First-principles data

## TaRuNiCu (Pmmm), (001) biaxial strain, ε∥ = -2.4%, ε⊥ = 0
HISS results
minimum optical phonon frequency ω_min at the Γ point (imaginary modes negative): 134.0 cm-1

## In2GaBAs4 (Pmm2)
r2SCAN meta-GGA results
minimum optical phonon frequency ω_min at the Γ point (imaginary modes negative): 57.34 cm-1
isotropic average of the lattice thermal conductivity tensor at 300 K: 12.99 W/m·K
Tr(κL)/3 at 300 K with zero isotopic mass variance: 13.08 W/m·K

## Cs2ThAu2Se4 (C2/m)
PET-MAD-S 1.6 (machine-learned potential) results
minimum optical phonon frequency ω_min at the Γ point (imaginary modes negative): 27.95 cm-1

## delafossite CuInO2 (R-3m)
r2SCAN meta-GGA results
minimum optical phonon frequency ω_min at the Γ point (imaginary modes negative): 122.2 cm-1
isotropic average of the lattice thermal conductivity tensor at 300 K: 31.17 W/m·K
κph(300 K) perpendicular to the c axis: 26.45 W/m·K
c-axis lattice thermal conductivity at 300 K: 40.60 W/m·K
Tr(κL)/3 at 300 K with zero isotopic mass variance: 31.91 W/m·K

## Zn2SiO4-III, shear strain of +1.5% between the [001] and [010] directions
DFT (PBEsol) results
minimum optical phonon frequency ω_min at the Γ point (imaginary modes negative): 65.85 cm-1

## CsKNaSb (P-3m1), -3% uniaxial strain along [11-20]
DFT (PBEsol) results
minimum optical phonon frequency ω_min at the Γ point (imaginary modes negative): 35.38 cm-1

## WAlO4 (Cmmm), -4.5% strain along [001], no Poisson relaxation
DFT (PBEsol) results
minimum optical phonon frequency ω_min at the Γ point (imaginary modes negative): 115.8 cm-1

## CoGe2 (Pnnm), in the IrGe2 lattice
DFT (PBEsol) results
minimum optical phonon frequency ω_min at the Γ point (imaginary modes negative): 33.24 cm-1

## Lu3NbO7 (Cmcm), in the La3NbO7 lattice
DFT (PBEsol) results
minimum optical phonon frequency ω_min at the Γ point (imaginary modes negative): -127.5 cm-1
average high-frequency dielectric constant: 5.040
long-wavelength refractive index n∞ averaged over polarisation directions: 2.245

## TiPt3S6Te2 (P3m1)
r²SCAN+D3(BJ) results
minimum optical phonon frequency ω_min at the Γ point (imaginary modes negative): -86.73 cm-1

## CdTi2C (R3m)
r2SCAN meta-GGA results
minimum optical phonon frequency ω_min at the Γ point (imaginary modes negative): 85.10 cm-1

## Sr3Ca3SnS8 (R-3m)
r2SCAN meta-GGA results
minimum optical phonon frequency ω_min at the Γ point (imaginary modes negative): 73.41 cm-1
average high-frequency dielectric constant: 4.510
long-wavelength refractive index n∞ averaged over polarisation directions: 2.124

## GaAl2P3 (P6_3mc)
r2SCAN meta-GGA results
minimum optical phonon frequency ω_min at the Γ point (imaginary modes negative): 53.58 cm-1
isotropic average of the lattice thermal conductivity tensor at 300 K: 52.59 W/m·K
κph(300 K) perpendicular to the c axis: 60.95 W/m·K
c-axis lattice thermal conductivity at 300 K: 35.85 W/m·K
Tr(κL)/3 at 300 K with zero isotopic mass variance: 53.65 W/m·K

## zinc-blende CdS, shear strain of +4.5% between the [110] and [001] directions
r2SCAN meta-GGA results
minimum optical phonon frequency ω_min at the Γ point (imaginary modes negative): 228.2 cm-1

## KLiCdO2 (C2/m)
MACE-MPA-0+D3(BJ) (machine-learned potential) results
minimum optical phonon frequency ω_min at the Γ point (imaginary modes negative): 52.99 cm-1

## YScO3 (Imma)
r2SCAN meta-GGA results
minimum optical phonon frequency ω_min at the Γ point (imaginary modes negative): -100.5 cm-1